First-principles data

* V2OH2F2 [C2/c], +2.4% shear strain between [010] and [001]: optB88-vdW magnetization M 0.57 μ_B/atom
* Ba2FeTaO6 [P4/mmm]: r²SCAN+rVV10 (remark: not the ground state) magnetization M 0.47 μ_B/atom
* Ge1 O1 Ti3 [Pm-3m], on the lattice of Ti3PbO: r²SCAN+SOC magnetization M 0.78 μ_B/atom
* Ir-Co compound Ir3Co4 [R3m]: PBEsol magnetization M 0.95 μ_B/atom
* lanthanum cobalt phosphide (LaCo2P) [Cmmm], spins ferromagnetic: PBEsol magnetization M 0.04 μ_B/atom
* strontium chromium fluoride (SrCrF4) [I4/mcm], spins alternating (101) planes: M05-2X magnetization M 0.00 μ_B/atom
* nickel indium aluminum oxide (NiIn2AlO6) [R3]: r²SCAN-L magnetization M 0.10 μ_B/atom
* silver cobalt tin sulfide (Ag2CoSnS4) [I-4]: mBEEF magnetization M 0.00 μ_B/atom
* mercury vanadium sulfide (HgVS2) [Pmc2_1], spins ferromagnetic: rVV10 magnetization M 0.15 μ_B/atom
* KNiGaF6 [P312], spins up-up-down: WC magnetization M 0.07 μ_B/atom
* TiCo [Pm-3m], +2% biaxial strain in the (110) plane, other dimensions held: r2SCAN magnetization M 0.44 μ_B/atom
* manganese nitride (MnN) [I4/mmm]: r²SCAN+SOC magnetization M 0.00 μ_B/atom
* Ir-Cu compound IrCu [Pm-3m]: MS-B86bl magnetization M 0.33 μ_B/atom
* C1 Fe3 N5 Ti3 [P3m1], on the lattice of Ti3Al3CN5: OFR2 magnetization M 0.54 μ_B/atom
* Sc-Ru-Co compound Sc2Ru3Co [R-3m]: HSE06 magnetization M 0.12 μ_B/atom
* C4H12F2CuN20 [P4nc]: PBEsol+D3(BJ) magnetization M 0.03 μ_B/atom